bare Cu(111), reaction HfCp(NMe2)3 → Hf(C5H5)(NMe2)2* + NMe2* (HfCp(NMe2)3 = (cyclopentadienyl)tris(dimethylamido)hafnium) at a full inhibitor layer of acetylacetone (enol) (bound by Hacac → C5H7O2* + ½ H2; 2.7 per nm²), 1.48 nm² cell, gas at 10 Pa | transition-state theory on optB88-vdW//r2SCAN+rVV10 (remark: not checked against measurements; a structure isn't fully relaxed; from a constrained structure, not a true saddle; the inhibitors move aside, over an unknown barrier; with estimated vibrations) | log10 k_fwd (k_fwd in s⁻¹, adsorbed reactant) at 250 °C -13.2
amorphous Si₃N₄ with 4.3 × 10¹⁴ F/cm² and 4.3 × 10¹⁴ NH/cm², reaction RuO4 → RuO4* (with its Ru=O added across a bond of the surface's Si, which opens), supercell area 1.16 nm², p_gas = 10 Pa | transition-state theory on rev-vdW-DF2//r2SCAN+rVV10 (remark: this method missed its lab check on sticking probabilities; its edge-sharing tetrahedra may be unusually reactive; one patch of a glass that a learned potential made; the slab has a lower form; with estimated vibrations) | log10 k_fwd (k_fwd in s⁻¹, adsorbed reactant) at 250 °C 1.5